Calculated properties

formula, space group, case, method, result
orthorhombic H5NBr2, Imm2, at 2 GPa, rVV10, V/N 14.3 Å3/atom
LaCd, Cmcm, -, SG4, compression modulus 39 GPa
tetragonal ordered Ta0.5Nb1.5Se, P4mm, "+3% biaxial strain in the (001) plane, other dimensions held", vdW-DF-cx, N(E) within ~0.2 eV of E_F 0.563 states/eV per atom; strain energy E_s 36.99 meV atom⁻¹; mean biaxial stress (tension positive) 10.02 GPa
trigonal LiScSeTe, P3m1, -, r2SCAN+rVV10, electron band mass 1.05 m_e